{"formula": "AcMgO₆RaTa", "sg": "P2₁/m", "xc": "HSE06 hybrid DFT", "theoretical least direct gap [eV]": 5.64}
{"formula": "Cs2LiCeBr6", "sg": "Fm-3m", "xc": "r²SCAN+rVV10", "remark": "the magnetic order is undecided", "net moment [μB per atom]": 0.10}